DFT results

Crystal  Symmetry  Case  Functional  Remark  Substitutional energy [eV]
monoclinic Sn3Ge3Si2  Pm, no. 6  In substituting for Sn (In_Sn) (next to 1 Ge, 1 Si and 2 Sn), 1 in 12  DFT (LDA)  doubtful: it includes the strain energy of another functional's geometry  0.11
In2Ga2SSe3  P3m1  Mn substituting for In (next to 1 In and 3 S), 1 in 8  r2SCAN+D3(BJ)  doubtful  0.29
A15 Mo3Sn  Pm-3n  Pb substituting for Sn, 1 in 8  MACE-MPA-0 (machine-learned potential)  -  1.51
tetragonal Ti2Rh  I4/mmm, no. 139  Ta substituting for Rh (Ta_Rh), 1 in 9  r2SCAN+SOC  doubtful: it includes the strain energy of another functional's geometry  2.84
Na3AlAs2  Ibam  Se substituting for As, 1 in 16  DFT (LDA)  doubtful: it includes the strain energy of another functional's geometry  -0.34
chalcopyrite CuGaTe2  I-42d  Mo substituting for Cu, 1 in 16  N12  doubtful: it includes the strain energy of another functional's geometry  3.20
tetragonal Ba10Bi4O3  I4/mmm, no. 139  Pb substituting for Bi (Pb_Bi) (9-fold site), 1 in 8  DFT (r2SCAN)  -  0.63
tetragonal ZrNi4P2  P4_2/mnm, no. 136  Nb substituting for Zr (Nb_Zr), 1 in 4  r2SCAN+SOC  -  1.36
tetragonal SrRh2P2  I4/mmm, no. 139  As substituting for P (As_P), 1 in 10  hybrid DFT (HSE06)  doubtful: it includes the strain energy of another functional's geometry  0.30
tetragonal LaRhNiSi2  I-4m2, no. 119  Al substituting for Ni (Al_Ni), 1 in 5  PET-OMat-S (machine-learned potential)  -  0.25
orthorhombic As5P  Aem2, no. 39  Se substituting for P (Se_P), 1 in 6  rev-vdW-DF2  -  0.15
triclinic CaSi2O5  -  Sb substituting for Si (Sb_Si) (site 5 of 5), 1 in 8  SCAN+rVV10  doubtful: it includes the strain energy of another functional's geometry  7.43
tetragonal Zr2CoZn  P4/mmm, no. 123  Mg substituting for Zn (Mg_Zn), 1 in 8  DFT-PBEsol  -  1.02
orthorhombic MgLaNO  Pmc2_1, no. 26  Al substituting for Mg (Al_Mg), 1 in 8  MACE-MPA-0 (machine-learned potential)  -  -0.88
tetragonal Mg12AuIn3  P4/mmm, no. 123  Pb substituting for In (Pb_In) (site 1 of 2), 1 in 6  WC  doubtful: it includes the strain energy of another functional's geometry  0.06
monoclinic Sc3AsTe  P2_1/m, no. 11  In substituting for Sc (In_Sc) (12-fold site), 1 in 18  DFT-PBEsol  -  0.78
monoclinic Mg2La3In  C2/m, no. 12  Tl substituting for In (Tl_In), 1 in 4  SCAN+rVV10  doubtful: it includes the strain energy of another functional's geometry  0.09
Rh3Si  I4/mcm  In substituting for Si, 1 in 8  hybrid DFT (HSE06)  -  2.28
tetragonal Cs2NbBr2I4  I4/mmm, no. 139  Fe substituting for Nb (Fe_Nb), 1 in 4  PET-OMat-S (machine-learned potential)  -  1.86
SrPuO4  R-3m  Nb substituting for Pu, 1 in 4  DFT (r2SCAN)  -  0.85
rhombohedral K2BaSnI6  R3, no. 146  Cs substituting for K (Cs_K) (site 1 of 2), 1 in 6  MACE-MPA-0 (machine-learned potential)  -  -0.12
rhombohedral RbYIn2Cl6  R3, no. 146  Br substituting for Cl (Br_Cl) (site 2 of 2), 1 in 24  MS-PBEl  doubtful: it includes the strain energy of another functional's geometry  0.40
hexagonal Y5As3  P6_3/mcm, no. 193  Sr substituting for Y (Sr_Y) (15-fold site), 1 in 20  hybrid DFT (HSE06)  -  0.83
tetragonal La4InTe3  I4/mmm, no. 139  Zn substituting for In (Zn_In), 1 in 4  DFT (r2SCAN)  -  0.95